clean 2×1 Si(001) with all top-layer sites occupied by germanium, reaction AsH3(g) → AsH2* + H* (dissociative adsorption) at the two atoms of one dimer (bare Ge and bare Ge), 2.36 nm² simulation cell | r2SCAN+rVV10 | new As-Ge bond length in the product: 2.45 Å | new H-Ge bond length in the product: 1.54 Å